According to AM05, a (010)-oriented Sn<sub>3</sub>Co<sub>2</sub>Y<sub>3</sub> surface (#12) (6.5 Å thick) has a workfunction of 3.5 eV.
At the DFT (PBEsol) level, a (110)-oriented Pt<sub>3</sub>Zr<sub>2</sub>Si<sub>4</sub> surface (#64) (5.1 Å thick) shows a workfunction of 4.6 eV.
According to DFT-LDA, a (0001)-oriented Pd<sub>3</sub>RhAs<sub>8</sub> surface (#148) (3.5 Å thick) has a workfunction of 5.0 eV.
At the DFT-LDA level, the (110) surface of WRu2Ga (P4/mmm) (6.3 Å film) shows a workfunction of 5.1 eV.
According to hybrid DFT (HSE06), a film with its surfaces parallel to the (100) planes of AlPt<sub>8</sub> (thickness ≈ 8 Å, indexed as {110} in the underlying cubic cell, Cu substituted for the outermost Pt) has a workfunction of 4.4 eV.
At the DFT (PBEsol) level, the (001) surface of V (Pm-3n) (6.5 Å film) shows a workfunction of 4.4 eV. As measured, V (bcc, Im-3m) has a work function of 4.09 eV (thermionic emission).
According to r2SCAN+SOC, a (110)-oriented RhRu<sub>4</sub>Sc<sub>5</sub> surface (#123) (6.7 Å thick) has a workfunction of 4.2 eV.
According to optB88-vdW, an As dopant on a Se site (As<sub>Se</sub>) in a sheet of GeSSe (with 5.56% arsenic) (remark: doubtful) has a workfunction of 4.1 eV.
According to DFT-LDA, the (010) surface of WAlO4 (P21/c) (9.0 Å film) has a workfunction of 4.9 eV.
At the DFT (r2SCAN) level, a (010)-oriented AlAg<sub>2</sub>Te<sub>3</sub> surface (#9) (6.6 Å thick) shows a workfunction of 5.7 eV.
At the r2SCAN+SOC level, the (100) surface of SrMgHfPt2 (I-4m2) (8.7 Å film) shows a workfunction of 3.3 eV.
At the DFT (PBEsol) level, the (110) surface of CsCl-type NpAs (Pm-3m) (7.3 Å film) shows a workfunction of 3.7 eV.
At the hybrid DFT (HSE06) level, the (10-10) surface of Y2HfN3 (P-3m1) (8.6 Å film) shows a workfunction of 3.6 eV.
At the HSE12s level, a (110)-oriented AgPd<sub>4</sub>Ca<sub>5</sub> surface (#123) (9.9 Å thick) shows a workfunction of 2.9 eV.
At the WC level, the (110) surface of MgPt5Zn4 (P4/mmm) (8.1 Å film) shows a workfunction of 4.4 eV.
According to SG4, a (10-10) film of CaBi (about 13 Å thick, with Ba for the outermost Ca) (remark: doubtful) has a workfunction of 1.2 eV.
At the AM05 level, a (101)-oriented In<sub>4</sub>AuNi surface (#123) (11.0 Å thick) shows a workfunction of 3.9 eV.
At the DFT-LDA level, a (110)-oriented PtU<sub>2</sub>C<sub>2</sub> surface (#139) (9.8 Å thick) shows a workfunction of 3.0 eV.
At the DFT-LDA level, a (100)-oriented B<sub>5</sub>As<sub>3</sub>Sb<sub>2</sub> surface (#5) (3.9 Å thick) (remark: doubtful) shows a workfunction of 4.8 eV.
According to MGGAC, a (100)-oriented RhRuSrSi<sub>2</sub> surface (#119) (8.3 Å thick) has a workfunction of 3.9 eV.
According to hybrid DFT (HSE06), the (100) surface of Cu2ZnAl2 (Pmmn) (6.1 Å film) (remark: doubtful) has a workfunction of 4.4 eV.
At the optB88-vdW level, a (101)-oriented GaRuSr surface (#129) (11.3 Å thick) shows a workfunction of 3.9 eV.
According to DFT (r2SCAN), a (001)-oriented TiHf<sub>4</sub>N<sub>4</sub> surface (#87) (4.5 Å thick) has a workfunction of 2.8 eV.
According to HSEsol, a film with its surfaces parallel to the (100) planes of In<sub>5</sub>Nb<sub>2</sub> (around 10 Å in thickness) has a workfunction of 4.1 eV.
At the SG4 level, the (100) surface of Ca2Ni2Ga3 (C2/m) (8.9 Å film) shows a workfunction of 3.0 eV.
According to HSEsol, a (100)-oriented PtCo<sub>3</sub> surface (#139) (7.2 Å thick) (remark: doubtful: the cells may be in different spin or electronic states, so their differences needn't come from the stated change) has a workfunction of 4.6 eV.
At the optB88-vdW level, a sheet of PdSnSe3 (P21/m) (1 layer) (remark: doubtful) shows a workfunction of 5.2 eV.
At the DFT (PBEsol) level, a film with its surfaces parallel to the (100) planes of AlB<sub>2</sub>P<sub>2</sub>As (ca. 9 Å thick, in the ordered crystal's own setting) shows a workfunction of 4.9 eV.
According to MS-PBEl, the (100) surface of V5Cr (Cmmm) (10.4 Å film) has a workfunction of 4.6 eV.
At the SG4 level, a (100)-oriented NiCuLaGe<sub>2</sub> surface (#119) (6.3 Å thick) shows a workfunction of 3.7 eV.
According to DFT (r2SCAN), the (10-10) surface of Zr3CoNi2Al3 (P-62m) (5.9 Å film) has a workfunction of 3.5 eV.
According to DFT (r2SCAN), a (001)-oriented NbSi surface (#198) (7.5 Å thick) has a workfunction of 4.0 eV.